Computed values

Within HSE06 on r2SCAN geometries, P on Si's site at the C core of the 90° Shockley partial in SiC in F-43m (Burgers vector 1/6⟨112⟩, line along ⟨110⟩, glide plane (111), core structure: glide set, with the double-period reconstruction, one defect per 12.3 Å of line) (remark: not checked against measurements) is found to have a thermodynamically stable defect charge state at the core, midgap Fermi level of 1 e and an equilibrium charge state q in the bulk for EF = E_VBM + Eg/2 of 1 e.